Computed values

Crystal & Case & Theory & Remark & 0/-1 trap level above the valence band edge of 4H-SiC [eV] & 0/-1 transition level below the CBM of 4H-SiC [eV] & E$_t$ − E$_v$ (0/-1), a-SiO$_2$ [eV] & Energy from the 0/-1 transition level up to the amorphous SiO$_2$ CBM [eV] \\
\hline
interstitial O near the SiO$_2$/4H-SiC interfaces on both polar faces & depth 4.6 Å into 4H-SiC measured from interface 1, the (0001) Si face of 4H-SiC facing SiO$_2$, 1 C and 1 Si bonding partners at charge 0, 3 Si at charge -2 & HSE06 hybrid DFT & one site in one model; one charge is only metastable; a charge may be bound only by the small cell; this method missed its lab check & 3.47 & -0.34 & 5.58 & 1.89 \\